Simulation summary

crystal  symmetry  theory  result
K$_2$(OH)Br  P2$_1$/m  r2SCAN+rVV10  computed direct band gap 4.27 eV
Cs$_3$BiTeO$_6$  R3m  HSE06 with spin-orbit coupling  HSE06-calculated overall uniaxial share of spin polarisation at the conduction band edge 50 %; direct–fundamental bandgap difference ΔE$_g$ in HSE06 with SOC 0.01 eV; HSE06 VBM valley splitting 0.000 meV